{"compound": "HF/trifluoroacetic acid at 185 °C and 3000 Pa", "method": "B3LYP-D3(BJ) saddle energies with OrbMol vibrations in Eyring rates", "remark": "the pressure is the additive's, beside 1,000 Pa of HF", "additive's share of the nitride etching rate": 0.99, "log10 of the nitride etch rate in nm/min": -1.17, "log10 of the selectivity toward nitride": 6.06}